DFT results

1. isolated neutral Be–Co atom pair, lowest electronic state identified: scalar-relativistic r²SCAN highest occupied molecular orbital (HOMO) energy at r = 0.8 Å -3.68 eV, highest occupied molecular orbital (HOMO) energy at r = 0.9 Å -4.24 eV, highest occupied molecular orbital (HOMO) energy at r = 1 Å -3.80 eV, highest occupied molecular orbital (HOMO) energy at r = 1.1 Å -4.80 eV, highest occupied molecular orbital (HOMO) energy at r = 1.2 Å -5.11 eV, highest occupied molecular orbital (HOMO) energy at r = 1.3 Å -4.77 eV
2. isolated neutral Br–Tc atom pair, lowest state found, impact parameter b = 0, vs. Ecm: scalar-relativistic CCSD(T) (remark: not checked against measurements) internuclear separation at closest approach for E = 1000 eV 0.636 Å, internuclear separation at closest approach for E = 3000 eV 0.4586 Å
3. m-ZrO2, copper substitutional on zirconium, charge -2, spin 1/2, about C1 symmetry, nucleus: Zr with 7 O at 2.01 to 2.31 Å, 3.6 Å from the atom with the most spin: DD-PBE0 on HSE06 geometries (remark: hardly checked against measurements for such a metal; the isotropic part is numerically unsure by about 3 MHz; the isotropic part lacks core polarization) ⁹¹Zr isotropic hyperfine coupling constant -6.09 MHz
4. amorphous SiO2 with 4.1 OH per nm², reaction OH* + nPrCOOH → C4H7O2* + H2O (nPrCOOH = butanoic acid), 1.45 nm² cell, gas at 10 Pa: transition-state theory on optB88-vdW//r²SCAN+rVV10 (remark: r2SCAN+rVV10 missed its lab check on sticking probabilities; one patch of a glass that a learned potential made; the slab has a lower form) activation energy of the reaction from the adsorbed state, from the local Arrhenius slope at 250 °C 1.06 eV, log10 of the rate constant from the adsorbed state in s⁻¹ at 250 °C 2.4, log10 of the backward rate constant (s⁻¹) at 250 °C 7.3, decadic logarithm of the reaction probability per incident molecule at 250 °C -2.8
5. amorphous oxide of In and Zn in the atomic ratio 1:3, O atom (bonded to 4 Zn; 3.58 Å from the defect) at an O vacancy (charge 0; the missing O was bonded to 1 In and 3 Zn; nearest metals Zn at 1.7 Å, In at 1.9 Å, Zn at 2.1 Å, Zn at 2.4 Å and Zn at 3.2 Å): HSE06 on r²SCAN geometries (remark: such values missed their lab check; a learned potential made the glass; it may ionize in a larger cell) ¹⁷O quadrupole coupling C_Q (eQV_zz/h) 4.09 MHz
6. bare W(110) surface, reaction Mo(cht)(CO)3 → C10H7MoO3* + H* (by C-H scission; Mo(cht)(CO)3 = tricarbonyl(cycloheptatriene)molybdenum) at a full inhibitor layer of aniline (bound by aniline → C6H6N* + ½ H2; 2.0 per nm²), 1.48 nm² supercell, gas pressure 10 Pa: transition-state theory on optB88-vdW//r²SCAN+rVV10 (remark: not checked against measurements; with estimated vibrations) activation energy of the reaction from the adsorbed state, from the local Arrhenius slope at 250 °C 0.20 eV, log10 of the rate constant from the adsorbed state in s⁻¹ at 250 °C 11.2, log10 of the backward rate constant (s⁻¹) at 250 °C 7.1, decadic logarithm of the reaction probability per incident molecule at 250 °C -0.1
7. Σ33 (225)[1-10] symmetric tilt grain boundary in fcc Rh: PBEsol + Landauer transport (remark: the same calculation in r2SCAN missed its lab check; a lower structure may exist) area-specific resistance 0.402 fΩ m², R̄ 48.4 %, ballistic Landauer conductance per unit area 1.203 ×10¹⁵ S/m²
8. InGaZnO4 (amorphous, quench rate = 3 K/ps), O atom (bonded to 2 In and 2 Zn; 3.05 Å from the defect) at an O vacancy holding one H (charge +1; as H on metal; the missing O was bonded to 2 In and 1 Ga; nearest metals Ga at 1.8 Å, In at 2.0 Å, In at 2.4 Å, Zn at 3.2 Å and Zn at 3.3 Å): LAK on r²SCAN geometries (remark: such values missed their lab check; a learned potential made the glass) ¹⁷O quadrupole coupling C_Q (eQV_zz/h) 2.48 MHz
9. free-standing monolayer h-BN with a 21.8° tilt boundary of pentagons and heptagons, with B-B bonds, 96-atom supercell of the sheet: HSE06+rVV10 on r²SCAN+rVV10 geometries (remark: the cell has a second, opposite boundary) highest filled level relative to the vacuum (upper face) -5.95 eV, lowest empty level relative to the vacuum (upper face) -1.81 eV
10. clean (0001)-oriented α-Al2O3 slab, etch step *AlCl2 + HCl(g) → *AlCl2-Cl + H (on 1 O) (HCl splitting its H-Cl bond; once the site has reacted with 2 HCl), in-plane supercell area: 1.37 nm2: r²SCAN+rVV10 (remark: other bonds change too) ΔE_ZPE for the reaction, from isolated reactants to product 0.15 eV
11. gas-phase dissociative electron attachment e⁻ + ZnEt2(PMe3) → ZnEt(PMe3) + C2H5⁻: r²SCAN-D4//ωB97X-D3(BJ) (remark: not checked against measurements) thermochemical threshold at 0 K 2.99 eV
12. the aqueous cleavage of the Si-Si bond of Si(OH)3-SiH3 (a cluster model of silicon) by HF, 3 further explicit waters, etchant at 1 mol/L, associative path: DLPNO-CCSD(T)/CBS//B3LYP-D4 plus ωB97M-V/SMD solvation (remark: this method missed its lab check) maximum Gibbs energy rise from the reactants or any minimum to a later transition state at 25 °C 82.6 kJ mol⁻¹, common logarithm of the transition-state theory (TST) rate per bond per second in 1 molar etchant at 25 °C -1.7
13. the reaction cyclo[C(CH2CH3)(SiH2)CHCHCHCH]* → (EtCp)* + SiH2* on Ni/Si-terminated NiSi(111): rev-vdW-DF2 (remark: a lower path, on which other bonds change too, may exist) transition-state C–Si bond length for the bond being broken 2.47 Å, magnitude of the TS imaginary frequency with the slab atoms held fixed 53 1/cm, total net Bader charge of the adsorbed species in the TS geometry -0.17 e, ΔZPE‡ (forward) -0.01 eV
14. binding of C2H3O2⁻ to [Co(C2H3O2)(H2O)5]⁺ in water to form [Co(C2H3O2)2(H2O)4] and H2O, ligand, in any protonation state: acetate: PBE0-D3(BJ)/SMD//B3LYP-D4 with 12 explicit outer waters (remark: the same calculation in ωB97M-V/SMD missed its lab check; the method's mean absolute error on like measurements is 2.2 log units) log K for binding at 25 °C 2.5
15. ScCuSi in P-62m, r2SCAN structure: LAK + Boltzmann transport with a constant relaxation time (remark: the same calculation in r2SCAN missed its lab check on Hall coefficients for a constant mean free path; so anisotropic that a polycrystal's value can lie far from the mean) weak-field ordinary Hall coefficient at 295 K with the magnetic field along the a axis -4.82 ×10⁻¹⁰ m³/C, ordinary weak-field Hall coefficient at 295 K with the field along the c axis (negative for electron-like carriers) 28.1 ×10⁻¹⁰ m³/C, orientation-averaged normal Hall coefficient at 295 K (low field, negative for n-type conduction) 6.14 ×10⁻¹⁰ m³/C
16. amorphous In-Zn oxide (In:Zn = 1:2), interstitial H (charge 0; as H on metal; nearest metals Zn at 1.8 Å, Zn at 1.8 Å, Zn at 1.9 Å, Zn at 2.8 Å and In at 3.2 Å): HSE06 on r²SCAN geometries (remark: not checked against measurements; a learned potential made the glass; this form is never the stable one in HSE06) root-mean-square width of the entire electron spin resonance spectrum arising from indium, gallium and hydrogen hyperfine interactions 16.5 mT, overall ESR hyperfine broadening from In, Ga and H nuclei (standard deviation σ, single dominant nucleus excluded) 6.5 mT, PR_spin (fraction of cell, ≈160 atoms) 0.051